DFT results

MACE-MPA-0 (machine-learned potential) predicts that monoclinic Ge1 Se1 Sn1 Te1 [#9] has a Voigt–Reuss–Hill shear modulus of 11.65 GPa, a VRH Young's modulus of 30.22 GPa, a Poisson's ratio ν_H in the Hill approximation of 0.297, a longitudinal wave speed c_L in a polycrystal of 2.656 km s⁻¹, a shear sound speed (polycrystalline) of 1.428 km s⁻¹ and a Debye temperature derived from elastic moduli of 154.7 K.

PET-OMat-S (machine-learned potential) predicts that Ga4Al2PSb4As [P1] has a Voigt–Reuss–Hill shear modulus of 31.67 GPa, a VRH Young's modulus of 78.61 GPa, an ω_max(Γ) of the simulation cell of 336.4 1/cm, an enthalpy of mixing ΔH_mix from the R3 end members Ga₄Al₂PAs₅ and Ga₄Al₂PSb₅ of 2.316 meV atom⁻¹, a Poisson's ratio ν_H in the Hill approximation of 0.241 and an empirically estimated Vickers hardness of 4.783 GPa.

MACE-MPA-0 (machine-learned potential) predicts that tetragonal Ge1 Pd5 Si1 Y2 [#99] has a Voigt–Reuss–Hill shear modulus of 42.34 GPa, a VRH Young's modulus of 113.5 GPa, an ω_max(Γ) of the simulation cell of 324.7 1/cm, an enthalpy of mixing ΔH_mix from the P4/mmm end members Y₂Pd₅Si₂ and Y₂Pd₅Ge₂ of 0.578 meV atom⁻¹, a Poisson's ratio ν_H in the Hill approximation of 0.341 and a longitudinal wave speed c_L in a polycrystal of 4.560 km s⁻¹.

PET-OMat-S (machine-learned potential) gives K3RbCdP2 [R3m] a Voigt–Reuss–Hill shear modulus of 7.09 GPa, a VRH Young's modulus of 18.42 GPa, an ω_max(Γ) of the simulation cell of 325.8 1/cm, an enthalpy of mixing ΔH_mix from the R3̄m end members Rb₄CdP₂ and K₄CdP₂ of 3.716 meV atom⁻¹, a Poisson's ratio ν_H in the Hill approximation of 0.300 and a longitudinal wave speed c_L in a polycrystal of 3.249 km s⁻¹.

PET-OMat-S (machine-learned potential) gives tetragonal Pd3 Pt12 V1 [#123] a Voigt–Reuss–Hill shear modulus of 57.24 GPa, a VRH Young's modulus of 158.4 GPa, a C11 of 272.3 GPa, a C12 of 206.0 GPa, a C13 of 201.7 GPa and a C33 of 276.0 GPa.

PET-OMat-S (machine-learned potential) predicts that MnPdCo3Ni3 [Pm] has a Voigt–Reuss–Hill shear modulus of 70.66 GPa, a VRH Young's modulus of 186.2 GPa, an ω_max(Γ) of the simulation cell of 275.7 1/cm, an enthalpy of mixing ΔH_mix from the P6̄m2 end members MnPdNi₆ and MnPdCo₆ of 0.068 meV atom⁻¹, a Poisson's ratio ν_H in the Hill approximation of 0.317 and a longitudinal wave speed c_L in a polycrystal of 5.379 km s⁻¹.

PET-MAD-S 1.6+D3(BJ) (machine-learned potential) predicts that Cs3ClBr2 [P-3m1] has a Voigt–Reuss–Hill shear modulus of 5.70 GPa, a VRH Young's modulus of 14.92 GPa, a C11 of 20.62 GPa, a C12 of 7.09 GPa, a C13 of 11.21 GPa and a C33 of 16.06 GPa.

PET-OMat-S (machine-learned potential) gives Sc4NS [C2/m] a Voigt–Reuss–Hill shear modulus of 41.38 GPa, a VRH Young's modulus of 104.8 GPa, a Poisson's ratio ν_H in the Hill approximation of 0.266, a longitudinal wave speed c_L in a polycrystal of 6.202 km s⁻¹, a shear sound speed (polycrystalline) of 3.501 km s⁻¹ and a Debye temperature derived from elastic moduli of 438.2 K.

PBEsol predicts that Hf6In2S [Fm-3m] has a Voigt–Reuss–Hill shear modulus of 51.28 GPa, a VRH Young's modulus of 134.3 GPa, a C11 of 176.4 GPa, a C12 of 88.06 GPa, a C44 of 56.65 GPa and a Poisson's ratio ν_H in the Hill approximation of 0.309.

PET-OMat-S+D3(BJ) (machine-learned potential) predicts that monoclinic Na2 Sb1 Sc1 Se4 [#10] has a Voigt–Reuss–Hill shear modulus of 30.06 GPa, a VRH Young's modulus of 73.70 GPa, a Poisson's ratio ν_H in the Hill approximation of 0.226, a longitudinal wave speed c_L in a polycrystal of 4.277 km s⁻¹, a shear sound speed (polycrystalline) of 2.545 km s⁻¹ and a Debye temperature derived from elastic moduli of 292.3 K.

MACE-MPA-0 (machine-learned potential) gives monoclinic Al3 As5 Ga1 In3 P2 [#8] a Voigt–Reuss–Hill shear modulus of 28.87 GPa, a VRH Young's modulus of 75.82 GPa, an ω_max(Γ) of the simulation cell of 401.3 1/cm, an enthalpy of mixing ΔH_mix from the Cm end members In₃Al₄P₂As₅ and In₃Ga₄P₂As₅ of -0.650 meV atom⁻¹, a Poisson's ratio ν_H in the Hill approximation of 0.313 and an empirically estimated Vickers hardness of 4.360 GPa.

PET-OMat-S (machine-learned potential) gives tetragonal Pb1 Pd4 Sc4 Sn1 [#83] a Voigt–Reuss–Hill shear modulus of 37.47 GPa, a VRH Young's modulus of 99.15 GPa, an ω_max(Γ) of the simulation cell of 229.8 1/cm, an enthalpy of mixing ΔH_mix from the P4/mbm end members Sc₂Pd₂Sn and Sc₂Pd₂Pb of -2.217 meV atom⁻¹, a Poisson's ratio ν_H in the Hill approximation of 0.323 and a longitudinal wave speed c_L in a polycrystal of 4.269 km s⁻¹.